First-principles data

Nb7 Pt1 [P4/mmm] was studied in MACE-MPA-0 (machine-learned potential), where its mean atomic volume equals 18 Å^3/atom.
Within GGA-PBEsol, Ag2 Ge1 Te3 [Cmc2_1] is found to have a mean atomic volume of 30 Å^3/atom.
Sr2ScSbO6 [I4/m] (+1.6% biaxial strain in the (110) plane, other dimensions held) was studied in GGA-PBEsol, where its calculated band gap equals 3.5 eV.
Within GGA-PBEsol, CaTiIr2 [P4/mmm] (remark: without LO-TO splitting) is found to have an ω_max(Γ) of 306 cm^-1.